1. orthorhombic yttrium orthochromite, (121) surface: band alignment (HSE06, as a correction to r2SCAN) (remark: about 0.3 eV less on a face of like energy) HSE06 hole injection barrier from InP 1.10 eV, HSE06 barrier min(Φe, Φh) for injection from InP at the most stable surface 1.10 eV
2. CaHoV2O6 (space group Pc): r2SCAN+U bulk modulus B0 195 GPa
3. Zr5Ge2Sb2 (space group Cmce): r2SCAN+rVV10 formation energy per atom -0.92 eV/atom
4. Cs2Bi4Se7 (space group P2_1/m): r²SCAN V/N 34.0 Å³/atom
5. Sc4Ga2O (space group I4/mmm): r2SCAN+rVV10 magnetic moment per atom 0.00 μB per atom
6. Sr3Ga2O6 (space group P2_1/c): HSEsol V/N 16.7 Å³/atom
7. columbite magnesium metaniobate, gap: HSE06, wavelength: 589, thickness: 500: r2SCAN with independent particles and HSE06's gap, at 589 nm real part of the refractive index at 589 nm (provided the direct gap exceeds the photon energy) 2.18, birefringence at 589 nm (if below the direct band gap) 0.111
8. magnesium hafnate (space group R3c): r2SCAN's harmonic phonons, and in part a learned potential's expansion of a structure that it relaxed and DFT didn't zero-point renormalization of the band gap (r2SCAN phonons) -666 meV, vibrational correction to the static bandgap at 300 K from r2SCAN lattice dynamics -831 meV, temperature derivative of the energy gap at T ≈ 300 K, with r²SCAN phonons -1.046 meV/K
9. TmGaTe2 (space group R-3m): r2SCAN+rVV10 elongation of the equilibrium crystal shape 1, Wulff shape flatness 1.762, Wulff area fraction of the main facet family 39 %, surface energy weighted by Wulff facet area fractions 0.43 J m-2, formation energy at a particle size of 5 nm -0.918 eV/atom, Wulff crystal sphericity 0.86
10. Ca2ZnS3 (space group Cc): r2SCAN+rVV10 computed E_gap 2.89 eV
11. CeCuZnP2 (space group P3m1): r²SCAN elongation of the equilibrium crystal shape 1.06, Wulff shape flatness 1, Wulff area fraction of the main facet family 86 %, surface energy weighted by Wulff facet area fractions 0.63 J m-2, formation energy at a particle size of 5 nm -0.785 eV/atom, Wulff crystal sphericity 0.84
12. MgHfN2 (space group I4_1/amd): r2SCANh V/N 11.1 Å³/atom
13. thallium trifluoride (space group Pnma): r2SCAN+rVV10 mass density 8.89 g/cc, cohesive energy 3.32 eV/atom; vs lab value: density = 8.65 g/cm³ (orthorhombic)
14. Cu23SnO24 (space group P-1): r2SCAN+U magnetic moment per atom 0.00 μB per atom
15. double perovskite Sr2CaTeO6: a search for surface states (r2SCAN) (remark: may differ on a face or cut of like energy) computed energy depth to which empty surface states extend into the bandgap 1.59 eV, computed extension of filled surface states into the gap from the valence band edge 0.73 eV, computed energy range of the band gap covered by surface states 2.32 eV
16. Li3YPt2 (space group C2/m), (001) surface: r²SCAN electron work function 2.81 eV
17. Fe2Co2Al7 (space group R-3m): r²SCAN magnetic moment per atom 0.00 μB per atom
18. BaNiAl4 (space group Pmma): r²SCAN average vacancy-set energy 1.22 eV
19. YSc5N5 (space group Cm): r²SCAN V/N 13.2 Å³/atom
20. LuGa32Al15O72 (space group P3): r²SCAN magnetic moment per atom 0.00 μB per atom
21. Cs2NaSbCl6 double perovskite (space group Fm-3m), (311) surface: r2SCAN+rVV10 surface energy 0.30 J m-2
22. Y2TeS2 (space group P-3m1), no spin: r2SCAN+rVV10 V/N 26.3 Å³/atom
23. Mg3Ni3MnO8 (space group R-3m): r2SCAN+U surface oxygen vacancy formation energy 3.66 eV
24. PtVO4 (space group I4_1md): HSE computed smallest direct band-gap energy Eg,dir 2.40 eV, mass density 8.42 g/cc, formation energy ΔEcp relative to the most competing phases 3 meV/atom